Calculated properties

H/Ge(001)-(2×1), H-covered everywhere but the reaction site, reaction SiH2* → Si* + H2(g) (elimination from an adsorbed fragment; the group's H leaves with one of its own H atoms) bridging the two atoms of one dimer (Ge and Ge), A = 2.56 nm² per surface cell by r2SCAN+rVV10 (remark: not checked against measurements) => reaction energy with products at infinite separation 1.50 eV, ΔE_r to the adsorbed product state, prior to desorption 1.47 eV, desorption energy E_des (gaseous product) 0.03 eV
α-quartz silica, B_Si–C_O, charge -1, spin 1, about C1 symmetry, nucleus: O with 1 B at 1.47 Å and 1 Si at 1.58 Å, 2.53 Å from the atom with the most spin by HSE06 => net p-electron spin within the atom's projector augmented-wave sphere 0.020 electrons
neutral Si–Ge bond hydrolysis in SiH(GeH3)2–GeH3 (SiGe cluster model) in water, direct mechanism in pure water, no adduct, 3 extra explicit H2O, alternative to the lowest-energy path found by PBE0-D3(BJ)/SMD//B3LYP-D4 (remark: this method missed its lab check; rough, as a constrained structure stands in for a saddle; ωB97M-V's barriers for Ge and SiGe are far above those from measured etch rates) => ΔG‡(25 °C, largest rise from reactants or any earlier minimum) 135.1 kJ/mol
the gas-phase dissociation MoPhCl5⁻ → MoCl5 + Ph⁻ by ωB97M-V//ωB97X-D3(BJ) (remark: not checked against measurements; far from the other functionals) => dissociation energy (T = 0 K) 4.12 eV
the Σ3 (33-1)/(1 1 13)[1-10] asymmetric tilt grain boundary in fcc Rh by LAK + Landauer transport (remark: the same calculation in r2SCAN missed its lab check) => specific resistance 0.287 fΩ m², mean probability of electron backscattering into the (33-1) grain for incidence from that grain 39.2 %, mean probability of electron backscattering into the (1 1 13) grain for incidence from that grain 41.4 %, specific Landauer conductance (per unit area) 1.406 ×10¹⁵ S/m²
titanium nitride in Fm-3m, W solute, Δμ_i ≤ 0 and vacancy E_f ≥ 0 as the only bounds on the rich limits, no limits from other compounds by optB86b-vdW on r2SCAN geometries (remark: not checked against measurements) => activation energy for interstitial diffusion at equilibrium under Ti-rich conditions, referenced to the most stable site 10.12 eV, activation energy for interstitial diffusion at equilibrium under N-rich conditions, referenced to the most stable site 12.63 eV
GeAsSe in Pnna, N_i by r2SCAN+rVV10 => Bader charge of the N atom in charge state +1 -1.46 e, Bader charge of the N atom in charge state 0 -1.51 e, Bader charge of the N atom in charge state -1 -1.48 e
HfO2 in the antipolar Pbca structure with a cation-site Ce doping level of 6.25%, coherent with the (111) plane of the polar phase at -3% biaxial strain, in its own most stable orientation, one SQS supercell (Hf30Ce2O64) by HSE06 on r2SCAN+rVV10 geometries (remark: not checked against measurements) => calculated bandgap energy (counting any defect levels) 4.34 eV
polar orthorhombic (Pca21) Hf0.5Zr0.5O2 with Sr on 3.12% of the cation sites and compensating vacancies on 1.56% of the O sites, (001) thin film under -3% biaxial strain, one quasirandom Zr16Hf15SrO63 supercell by r2SCAN+rVV10 => Sr effective coordination number 6.2, mean bond length around Sr 2.421 angstrom, Hf effective coordination number 6.7, mean bond length around Hf 2.105 angstrom, Zr effective coordination number 6.6, mean bond length around Zr 2.120 angstrom
aqueous cleavage of the Al-N bond of Al(OH)2(H2O)-NHAl(OH)2(H2O) (a cluster model of AlN) by H2O2 (keeping its O-O bond), 3 extra explicit H2O, [etchant] = 1 M, incoming ligand coordinates to the metal first by ωB97M-V/SMD//B3LYP-D4 (remark: this method missed its lab check; the metal has fewer neighbors than in many solids, so may react far more easily than its film; the metal may hold too few waters; ωB97M-V's barriers on metals are below measured ones; forms with a further bridge, which can be much lower, were left out) => ΔG‡(25 °C, largest rise from reactants or any earlier minimum) 55.7 kJ/mol, decadic logarithm of the Eyring–Polanyi rate per bond in s⁻¹ at 25 °C with etchant at 1 mol dm⁻³ 3.0
Li interstitial in a-AlN, Fermi level at the middle of the band gap by r2SCAN+rVV10 on r2SCAN geometries (remark: not checked against measurements; a learned potential made the glass) => q of the most stable charge state 1 e
gaseous GeHF, name: fluorogermylene by PBE0-D3(BJ)//ωB97X-D3(BJ) => VIE 9.86 eV